DFT results

non-crystalline SiO2 with 4.1 surface OH groups per square nanometer, reaction O-[C3H9Si]* + HfI4 → O-HfI3* + [C3H9Si]I at a full inhibitor layer of (dimethylamino)trimethylsilane (bound by SiMe3(NMe2) + H* → SiC3H9* + C2H7N; 2.8 per nm²), less one molecule per cell,, 1.45 nm² cell, gas at 10 Pa; transition-state theory on optB88-vdW//r2SCAN+rVV10 (remark: not checked against measurements; an unconfirmed saddle; one patch of a glass that a learned potential made; the slab has a lower form; with estimated vibrations); log10 of the first-order rate constant for reaction of the adsorbed species, in s⁻¹, at 250 °C: -8.6